DFT results

An O atom (bonded to 2 In and 1 Zn; to 2 In and 2 Zn without the defect; 2.92 Å from the defect) at an O vacancy holding two H (charge +2; as one H on metal and a hydroxyl; the missing O was bonded to 2 In and 1 Ga; nearest metals Ga at 1.7 Å, In at 2.1 Å, Zn at 3.2 Å, In at 3.3 Å and Zn at 3.4 Å) in In-Ga-Zn oxide (amorphous, 5:1:6 metal atomic ratio) was studied in LAK on r²SCAN geometries (remark: such values missed their lab check; a learned potential made the glass), where its ¹⁷O QCC (C_Q) equals 3.77 MHz.